Computed values

Calculations on the band of the scissor of CH2 bonded to two C (mixed with the antisymmetric deformation of CH3 bonded to C; one mode per cell) at the reacting site after the step O-H* + Si(nPr)Cl3 → O-Si(nPr)Cl2* + HCl on α-cristobalite SiO2(101) surface with 4.9 single silanol groups per nm² (1.6 nm² cell) with r2SCAN+rVV10 (remark: the product may have lower forms) yield a share of the assigned vibration in the band of 68 %.